Simulation summary

Cu(dmap)2 + CH3 → Cu(CH3N(CH3)CHCH(CH3)O)(dmap) + CH4 in the gas phase, dmap: 1-dimethylamino-2-propoxide by ωB97X-D3(BJ) → reacting C-H bond length in reactant 1 1.10 Å, Mayer's bond order for the reacting carbon-hydrogen bond in the first-listed reactant 0.90, Hirshfeld partial charge on the Cu atom of the first reactant 0.57 e, partial charge on the reacting carbon atom of the first reactant (Hirshfeld) -0.04 e
transition state of the gas-phase abstraction Si(CH3)3(N(CH3)2) + NH2 → Si(CH3)3(N(CH2)(CH3)) + NH3, doublet PES by ωB97X-D3(BJ) → breaking C–H bond length 1.23 Å, Mayer bond order (MBO) of the C–H bond being broken 0.69, incipient N–H bond distance 1.45 Å, Mayer bond order (MBO) of the N–H bond being formed 0.36
reactant complex of the gas-phase abstraction Ru(cymene)(chd) + OH → Ru(cyclo[CH2CHCHCHCHCH])(cymene) + H2O, doublet; chd: 1,3-cyclohexadiene, cymene: p-cymene by ωB97X-D3(BJ) → carbon–hydrogen distance for the bond that the reaction cleaves 1.10 Å, C-H Mayer bond order (bond broken by the reaction) 0.92, O-H internuclear distance for the bond formed in going from reactants to products 2.51 Å, Mayer bond order of the new O–H bond made by the reaction 0.02
transition state of the gas-phase abstraction Cu(iPr-amd) + O → Cu(CH3CH(CH2)NC(CH3)NCH(CH3)CH3) + OH, triplet path; iPr-amd: N,N'-diisopropylacetamidinate by ωB97X-D3(BJ) → breaking C–H bond length 1.30 Å, Mayer bond order (MBO) of the C–H bond being broken 0.58, incipient O–H bond distance 1.22 Å, Mayer bond order (MBO) of the O–H bond being formed 0.44
RuAl [Pm-3m], C-H pair (interstitial C and interstitial H), CsCl type structure, 108-site supercell by r2SCAN meta-GGA → pair separation r(C–H) for the most stable structure identified 3.72 Å
the gas-phase abstraction Ru(CH3)Cp(CO)2 + O → Ru(CH2)Cp(CO)2 + OH by ωB97X-D3(BJ) → reacting C-H bond length in reactant 1 1.10 Å, Mayer's bond order for the reacting carbon-hydrogen bond in the first-listed reactant 0.96, Hirshfeld partial charge on the Ru atom of the first reactant 0.33 e, partial charge on the reacting carbon atom of the first reactant (Hirshfeld) -0.25 e
the gas-phase oxidative addition IrCp + CH4 → IrH(CH3)Cp by ωB97X-D3(BJ) → C–H distance in the product (broken bond) 2.47 Å, C-H Mayer BO (cleaved bond, product) 0.03, Ir-C distance in the product (new bond) 2.04 Å, Mayer's bond order for the new iridium-carbon bond in the reaction product 0.97, Ir-H distance in the product (new bond) 1.61 Å, Mayer's bond order for the new iridium-hydrogen bond in the reaction product 0.94
transition state of the gas-phase abstraction Ru(acac)2(CO)2 + CH3 → Ru(CH3C(O)CHC(CH2)O)(acac)(CO)2 + CH4, doublet path; acac: acetylacetonate by ωB97X-D3(BJ) → breaking C–H bond length 1.30 Å, Mayer bond order (MBO) of the C–H bond being broken 0.56, incipient C–H bond distance 1.40 Å, Mayer bond order (MBO) of the C–H bond being formed 0.49